Calculated properties

DFT-r2SCAN run on a-In–Ga–Zn–O with cation ratio In:Ga:Zn = 1:3:6, O atom (of a hydroxyl; neighbours Zn at 1.92 Å (which has 3 O), Zn at 2.04 Å (5 O); H at 0.990 Å; 0.99 Å from the defect) at an O vacancy holding two H (charge +2; as one H on metal and a hydroxyl; the missing O was bonded to 1 In, 1 Ga and 2 Zn; nearest metals Ga at 1.9 Å, Zn at 2.0 Å, Zn at 2.2 Å, In at 3.1 Å and Ga at 3.5 Å) (remark: such values missed their lab check; a learned potential made the glass; the sign means little, as η is near 1) finished: quadrupole coupling C_Q of ¹⁷O = -4.34 MHz, field-gradient asymmetry η = 0.89
HSE06 on r2SCAN geometries run on a-InGaZnO4, O atom (bonded to 2 In and 2 Ga; 2.94 Å from the defect) at an O vacancy holding two H (charge 0; as two H on metals; the missing O was bonded to 3 In and 1 Zn; nearest metals In at 2.1 Å, In at 2.3 Å, Zn at 2.3 Å, In at 2.4 Å and Zn at 2.9 Å) (remark: such values missed their lab check; a learned potential made the glass; includes a lasting rearrangement of the glass) finished: quadrupole coupling C_Q of ¹⁷O = 2.19 MHz
DFT-r2SCAN run on a-In–Ga–Zn–O with cation ratio In:Ga:Zn = 1:3:2, O atom (bonded to 1 Ga and 2 Zn at 1.79 to 1.92 Å), defect-free, quenched sample 3 (remark: such values missed their lab check; a learned potential made the glass) finished: quadrupole coupling C_Q of ¹⁷O = 4.60 MHz, field-gradient asymmetry η = 0.82
DFT-r2SCAN run on amorphous In-Ga oxide (In:Ga = 1:1), O atom (bonded to 1 In and 2 Ga; 2.89 Å from the defect) at interstitial H (charge +1; as a hydroxyl; nearest metals In at 2.7 Å, Ga at 2.7 Å, In at 2.7 Å, Ga at 2.8 Å and In at 2.9 Å) (remark: such values missed their lab check; a learned potential made the glass; includes a lasting rearrangement of the glass) finished: quadrupole coupling C_Q of ¹⁷O = 3.14 MHz, field-gradient asymmetry η = 0.75
LAK on r2SCAN geometries run on amorphous indium-zinc oxide (1:3 In:Zn), O atom (bonded to 2 In and 2 Zn; 2.34 Å from the defect) at interstitial H (charge -1; as H on metal; nearest metals Zn at 1.6 Å, Zn at 1.7 Å, In at 2.7 Å, Zn at 2.7 Å and In at 2.8 Å) (remark: such values missed their lab check; a learned potential made the glass; usually not the lowest form at this charge) finished: quadrupole coupling C_Q of ¹⁷O = 1.56 MHz
LAK on r2SCAN geometries run on amorphous gallium-zinc oxide (5:1 Ga:Zn), O atom (bonded to 3 Ga at 1.83 to 1.93 Å), defect-free, quenched sample 1 (remark: such values missed their lab check; a learned potential made the glass) finished: quadrupole coupling C_Q of ¹⁷O = 6.58 MHz
DFT-r2SCAN run on a-In–Ga–Zn–O with cation ratio In:Ga:Zn = 1:4:1, O atom (bonded to 3 In; 3.97 Å from the defect) at an O vacancy holding two H (charge 0; as two H on metals; the missing O was bonded to 3 Ga; nearest metals Ga at 1.8 Å, Ga at 2.0 Å, Ga at 2.4 Å, Ga at 2.8 Å and Zn at 3.2 Å) (remark: such values missed their lab check; a learned potential made the glass) finished: quadrupole coupling C_Q of ¹⁷O = 6.42 MHz, field-gradient asymmetry η = 0.17
DFT-r2SCAN run on a-Ga2O3, O atom (bonded to 3 Ga; 3.63 Å from the defect) at an O vacancy holding two H (charge +2; as one H on metal and a hydroxyl; the missing O was bonded to 3 Ga; nearest metals Ga at 1.8 Å, Ga at 1.9 Å, Ga at 2.4 Å, Ga at 3.1 Å and Ga at 3.5 Å) (remark: such values missed their lab check; a learned potential made the glass) finished: quadrupole coupling C_Q of ¹⁷O = 4.55 MHz, field-gradient asymmetry η = 0.68
DFT-r2SCAN run on a-In–Ga–Zn–O with cation ratio In:Ga:Zn = 2:2:1, O atom (bonded to 2 In and 1 Ga at 1.89 to 2.25 Å), defect-free, quenched sample 6 (remark: such values missed their lab check; a learned potential made the glass) finished: quadrupole coupling C_Q of ¹⁷O = 4.44 MHz, field-gradient asymmetry η = 0.55
LAK on r2SCAN geometries run on amorphous indium-gallium oxide (2:1 In:Ga), O atom (bonded to 1 In and 2 Ga; 3.16 Å from the defect) at interstitial H (charge +1; as a hydroxyl; nearest metals In at 2.4 Å, In at 2.6 Å, In at 2.7 Å, In at 2.7 Å and Ga at 2.9 Å) (remark: such values missed their lab check; a learned potential made the glass) finished: quadrupole coupling C_Q of ¹⁷O = 4.44 MHz
LAK on r2SCAN geometries run on amorphous Ga-Zn oxide (Ga:Zn = 1:1), O atom (neighbours Ga at 1.87 Å (which has 4 O), Ga at 1.89 Å (4 O), Zn at 1.90 Å (4 O); 2.84 Å from the defect) at an O vacancy holding one H (charge +1; as H on metal; the missing O was bonded to 3 Ga; nearest metals Ga at 1.7 Å, Ga at 2.0 Å, Ga at 2.7 Å, Zn at 3.2 Å and Zn at 3.2 Å) (remark: such values missed their lab check; a learned potential made the glass) finished: quadrupole coupling C_Q of ¹⁷O = 5.50 MHz, field-gradient asymmetry η = 0.22
HSE06 on r2SCAN geometries run on amorphous In-Ga-Zn oxide (In:Ga:Zn = 3:1:1), O atom (bonded to 3 In and 1 Ga; 3.86 Å from the defect) at an O vacancy holding two H (charge +2; as one H on metal and a hydroxyl; the missing O was bonded to 3 In; nearest metals In at 1.8 Å, In at 2.5 Å, In at 2.7 Å, Zn at 3.3 Å and In at 3.5 Å) (remark: such values missed their lab check; a learned potential made the glass) finished: quadrupole coupling C_Q of ¹⁷O = 2.32 MHz
r2SCAN with semicore states run on amorphous gallium-zinc oxide (2:1 Ga:Zn), O atom (bonded to 3 Ga at 1.86 to 1.90 Å), defect-free, quenched sample 1 (remark: such values missed their lab check; a learned potential made the glass) finished: quadrupole coupling C_Q of ¹⁷O = 4.96 MHz
DFT-r2SCAN run on amorphous gallium-zinc oxide (1:5 Ga:Zn), O atom (bonded to 3 Zn; 2.60 Å from the defect) at interstitial H (charge -1; as H on metal; nearest metals Zn at 1.6 Å, Zn at 1.8 Å, Zn at 2.6 Å, Ga at 2.9 Å and Zn at 3.2 Å) (remark: such values missed their lab check; a learned potential made the glass; usually not the lowest form at this charge) finished: quadrupole coupling C_Q of ¹⁷O = 4.27 MHz, field-gradient asymmetry η = 0.12
r2SCAN with semicore states run on a-In–Ga–Zn–O with cation ratio In:Ga:Zn = 3:1:2, O atom (bonded to 1 In, 2 Ga and 1 Zn at 1.85 to 2.36 Å), defect-free, quenched sample 6 (remark: such values missed their lab check; a learned potential made the glass) finished: quadrupole coupling C_Q of ¹⁷O = -2.68 MHz
LAK on r2SCAN geometries run on amorphous In-Ga-Zn oxide (In:Ga:Zn = 1:1:2), O atom (bonded to 1 In and 2 Ga; 1.74 Å from the defect) at interstitial H (charge +1; as a hydroxyl; nearest metals Zn at 2.3 Å, Zn at 2.5 Å, Ga at 2.5 Å, In at 2.9 Å and Ga at 3.0 Å) (remark: such values missed their lab check; a learned potential made the glass) finished: quadrupole coupling C_Q of ¹⁷O = -3.73 MHz
HSE06 on r2SCAN geometries run on a-In–Ga–Zn–O with cation ratio In:Ga:Zn = 2:1:1, O atom (bonded to 3 In and 1 Ga; 2.88 Å from the defect) at an O vacancy (charge 0; the missing O was bonded to 3 In and 1 Zn; nearest metals In at 1.8 Å, In at 2.0 Å, Zn at 2.1 Å, In at 2.6 Å and Ga at 3.3 Å) (remark: such values missed their lab check; a learned potential made the glass) finished: quadrupole coupling C_Q of ¹⁷O = 3.78 MHz
HSE06 on r2SCAN geometries run on a-In–Ga–Zn–O with cation ratio In:Ga:Zn = 1:1:4, O atom (bonded to 1 In and 3 Zn; 3.82 Å from the defect) at interstitial H (charge -1; as a hydroxyl; nearest metals Zn at 2.5 Å, Zn at 2.5 Å, Zn at 2.5 Å, Zn at 2.6 Å and Zn at 3.1 Å) (remark: such values missed their lab check; a learned potential made the glass; metals trap two of the electrons, and in HSE06 such forms are almost never as stable as charge +1) finished: quadrupole coupling C_Q of ¹⁷O = 1.40 MHz
r2SCAN with semicore states run on amorphous indium-zinc oxide (5:1 In:Zn), O atom (bonded to 3 In and 1 Zn at 2.03 to 2.21 Å), defect-free, quenched sample 2 (remark: such values missed their lab check; a learned potential made the glass) finished: quadrupole coupling C_Q of ¹⁷O = -1.68 MHz
HSE06 on r2SCAN geometries run on amorphous In-Ga-Zn oxide (In:Ga:Zn = 2:1:2), O atom (bonded to 1 In, 1 Ga and 2 Zn at 1.88 to 2.16 Å), defect-free, quenched sample 4 (remark: such values missed their lab check; a learned potential made the glass) finished: quadrupole coupling C_Q of ¹⁷O = 2.00 MHz
DFT-r2SCAN run on a-In–Ga–Zn–O with cation ratio In:Ga:Zn = 5:1:6, O atom (bonded to 2 In and 2 Zn at 1.96 to 2.24 Å), defect-free, quenched sample 1 (remark: such values missed their lab check; a learned potential made the glass) finished: quadrupole coupling C_Q of ¹⁷O = -1.50 MHz, field-gradient asymmetry η = 0.43
DFT-r2SCAN run on a-In–Ga–Zn–O with cation ratio In:Ga:Zn = 10:1:1, O atom (of a hydroxyl; neighbours Ga at 1.99 Å (which has 5 O), In at 2.23 Å (4 O), In at 2.33 Å (6 O); H at 1.033 Å; 1.03 Å from the defect) at an O vacancy holding two H (charge +2; as one H on metal and a hydroxyl; the missing O was bonded to 3 In and 1 Zn; nearest metals In at 1.9 Å, In at 2.3 Å, Zn at 2.6 Å, In at 2.8 Å and In at 3.4 Å) (remark: such values missed their lab check; a learned potential made the glass; the sign means little, as η is near 1) finished: quadrupole coupling C_Q of ¹⁷O = 2.39 MHz, field-gradient asymmetry η = 0.84
HSE06 on r2SCAN geometries run on a-In–Ga–Zn–O with cation ratio In:Ga:Zn = 4:1:1, O atom (bonded to 2 In and 1 Ga at 1.82 to 2.17 Å), defect-free, quenched sample 3 (remark: such values missed their lab check; a learned potential made the glass) finished: quadrupole coupling C_Q of ¹⁷O = 5.49 MHz
HSE06 on r2SCAN geometries run on amorphous indium-zinc oxide (2:1 In:Zn), O atom (bonded to 3 In and 1 Zn; 3.63 Å from the defect) at interstitial H (charge -1; as a hydroxyl; nearest metals Zn at 2.2 Å, In at 2.6 Å, Zn at 2.9 Å, In at 3.1 Å and In at 3.1 Å) (remark: such values missed their lab check; a learned potential made the glass; the structure isn't a minimum in HSE06; it may ionize in a larger cell; metals trap two of the electrons, and in HSE06 such forms are almost never as stable as charge +1; includes a lasting rearrangement of the glass) finished: quadrupole coupling C_Q of ¹⁷O = 0.66 MHz